Simulation summary

Rb4Hg2O (C2/m), (010) surface, 10.6 Å film by BEEF-vdW (remark: doubtful: it includes the strain energy of another functional's geometry) → surface energy σ 0.14 J/m²
As2Ba4NPZn2 (Pm) by MS-PBEl → cell volume per atom 29.4 A^3/atom
MgSr2Zn (R3m) by DFT (PBEsol) (remark: without LO-TO splitting) → highest optical phonon frequency at Γ 237 cm^-1
Au7Cu2 (P-62m) by r²SCAN+D3(BJ) → DOS within ~0.2 eV of EF 0.260 states/eV per atom
fcc neptunium dihydride, Ta_{Np} defect, 1 of 16 replaced by DFT (PBEsol) (remark: not the ground state) → ΔE_sub -0.56 eV
CdS7SeZn7 (P3m1) by DFT (PBEsol) → theoretical max. energy gap near EF 0.752 eV, theoretical energy gap between occupied and unoccupied states 0.752 eV
WMo9 (P4/mmm), (110) surface, 6.6 Å film by DFT (PBEsol) → surface energy σ 3.25 J/m²
Mn2Fe2Pt4Ni5 (Cm) by r2SCAN meta-GGA → magnetization M 1.47 Bohr magnetons per atom
CdMgTe2 (P4/mmm) by DFT (PBEsol) → DOS within ~0.4 eV of EF 0.342 states/eV per atom, mixing enthalpy with respect to Fm-3m CdTe and Fm-3m MgTe 10.07 meV per atom
KBe4As3 (P4/mmm), neutral Be vacancy, 32-atom cell, from the pure elements by r²SCAN-L (remark: doubtful) → E_f 0.80 eV
AlIn3Pd4 (P4/mmm), (110) surface plane, 6.6-Å-thick slab by r2SCAN meta-GGA → electron work function 4.57 eV
strontium zirconate (C2/c) by HSE06 hybrid DFT → theoretical Eg^dir 5.828 eV
S2Sc2Se (Immm), (100) surface plane, 3.7-Å-thick slab by MACE-MPA-0 (machine-learned potential) → surface energy σ 0.62 J/m²
CGaHf2 (R3m) by HSE06 hybrid DFT → DOS within ~0.4 eV of EF 0.232 states/eV per atom
MoW (P4/nmm) by DFT (PBEsol) → DOS within ~0.2 eV of EF 0.553 states/eV per atom
CN3Zr4 (P-1), Cl_{C} defect, 1 of 4 replaced by HSE06 hybrid DFT → DOS within ~0.4 eV of EF 0.264 states/eV per atom
RbLiPdF6 (P312) by PET-MAD-S 1.6 (machine-learned potential) → Voigt–Reuss–Hill shear modulus 13.56 GPa, VRH Young's modulus 35.17 GPa, C11 46.83 GPa, C12 18.41 GPa, C13 19.07 GPa, C33 52.70 GPa
Ca3Mg4Y2 (P-3m1) by HISS → theoretical Eg 0.00 eV
AsPd14Zn (Amm2), Rh_{Pd} defect (site 1 of 7), 1 of 28 replaced by r²SCAN+SOC (remark: doubtful: it includes the strain energy of another functional's geometry) → ΔE_sub 0.57 eV
AgTlGeF6 (P312), O substituting for F, 16.7% O by DFT (PBEsol) → theoretical max. energy gap near EF 2.617 eV, theoretical energy gap between occupied and unoccupied states 0.318 eV
Cs2Se4Sn2Sr (C2/m), neutral V_{Se} defect (3-fold site), 27-atom supercell, referenced to the pure elements by PET-OMat-S+D3(BJ) (machine-learned potential) → E_f 2.44 eV
lead(II) oxide (P63mc), atomically thin sheet, layer number N = 1 by r²SCAN+rVV10 → mh* (harmonic average over directions) 1.596 m₀
AsMgRu (P4/nmm), Co_{Ru} defect, 1 of 8 replaced by HSE06 hybrid DFT → DOS within ~0.4 eV of EF 0.370 states/eV per atom
AsGa6P5 (P-4m2), Se_{P} defect (site 3 of 3), 1 of 20 replaced by r2SCAN meta-GGA → ΔE_sub 0.94 eV